VNiPd₆ (P4/mmm) | DFT-HSE06 | near-Fermi-level density of states (DOS, window half-width ≈ 0.4 eV) 0.674 states/eV per atom
La₂InGe (Amm2) | DFT-r2SCAN | a 4.321 Å | unit-cell parameter b 4.722 Å | unit-cell parameter c 11.77 Å | theoretical density 6.435 g/cc | ⟨dNN⟩ 3.040 Å | shortest interatomic contact 2.824 Å